Simulation summary

When a C atom (in C5H4N; bonded to H and 2 C; 3.1 Å above the adsorbate-free surface's top heavy atom; one of 2 alike) of reacted pyridine (split into C5H4N (on O and Pt) and H (on Pt)) on Pt(111) with a quarter monolayer of O adsorbed at fcc hollows in a (2×2) pattern (coverage = 0.94/nm2) is calculated with PBEsol ΔSCF on r²SCAN+rVV10 geometries (remark: not checked against measurements; other products may be lower), the core-level C 1s binding-energy shift (relative to C bonded to H and 2 C in gaseous pyridine, the lower in binding energy of 2 such, after adding the adsorbate-free surface's work function) is -1.06 eV.
When the reaction Rh(acac)(cod)* → Rh(acac)* + cod* on Rh(111) precovered with 0.6 acac per nm² (1.57 nm² cell, acac: acetylacetonate, cod: 1,5-cyclooctadiene) is calculated with harmonic transition-state theory on RPBE//rev-vdW-DF2 (remark: DFT didn't follow the whole path; may be too fast, as any rise to the separated fragments isn't counted; the reactant is unbound in this method, so this means little), the log₁₀ of the forward rate constant kf (s⁻¹) at 200 °C is -3.8, the log₁₀ of the forward rate constant kf (s⁻¹) at 300 °C is -0.5 and the log₁₀ of the forward rate constant kf (s⁻¹) at 400 °C is 1.8.
We ran PW6B95-D3(BJ)//ωB97X-D3(BJ) on the gas-phase abstraction Si(CH3)3(N(CH3)2) + O → Si(CH3)3(N(CH2)(CH3)) + OH and found that its 298 K reaction enthalpy is -54.4 kJ/mol.
We ran rev-vdW-DF2 on SiH4 adsorbed on Si-terminated Mo3Si(110) precovered with 7.4 Br per nm² (A = 1.35 nm²) (remark: this method missed its lab check on clean surfaces) and found that its surface binding energy of the adsorbate, Eb (negative if bound) is -0.19 eV.
When an unsaturated bond on a Ga atom bonded to three N atoms, close to the interface of SiO2 on the polar faces of GaN (0.7 Å into the GaN from interface 1, the Ga face, (0001), of GaN against SiO2, total charge 0, reaction: among the atoms of Ga-H + H2O, a step that breaks Ga-H and O-H and forms Ga-O, Ga-H and H-H) is calculated with HSE06 (remark: one path at one site in one model; not checked against measurements), the energy of reaction (final minus initial state) is 1.01 eV.
We ran G0W0@ωB97X-D3(BJ)//ωB97X-D3(BJ) on gaseous IrCp(PF3) (name: (cyclopentadienyl)(trifluorophosphine)iridium) (remark: not checked against measurements; a ground state's spin is unsure) and found that its EB of occupied level 19 (numbered from the HOMO, degenerate levels grouped) is 15.7 eV, its EB of occupied level 20 (numbered from the HOMO, degenerate levels grouped) is 16.9 eV, its EB of occupied level 21 (numbered from the HOMO, degenerate levels grouped) is 18.2 eV, its EB of occupied level 22 (numbered from the HOMO, degenerate levels grouped) is 18.5 eV, its EB of occupied level 23 (numbered from the HOMO, degenerate levels grouped) is 18.6 eV and its EB of occupied level 24 (numbered from the HOMO, degenerate levels grouped) is 18.7 eV.
When cubic SiC (3C, F-43m) with 3.12% of the silicon atoms replaced by oxygen (1.5×10²¹ cm⁻³) (periodically repeated neutral impurities of C2v symmetry, r2SCAN lattice of the pure host, spin-orbit coupling not included) is calculated with r²SCAN (remark: not checked against measurements), the electron–dopant coupling strength (RMS matrix element × cell volume, Δk = 1.44 Å⁻¹, 0.00 eV from the CB edge) is 29 eV Å³.
When a surface Ga atom (bonded to 3 O, and to Cl of the adsorbate; 0.2 Å below the adsorbate-free surface's top heavy atom) beside intact adsorbed HfCl4 on adsorbate-free β-Ga2O3(010) (coverage = 0.73/nm2) is calculated with r²SCAN+rVV10 (remark: the surface is metastable, as it has a lower form; at best metastable, as a reacted form is lower; a bond of the surface opens), the minimum Ga–O bond length is 1.75 angstrom, the longest Ga–O bond length is 1.86 angstrom and the Ga–Cl(ads) bond length is 2.42 angstrom.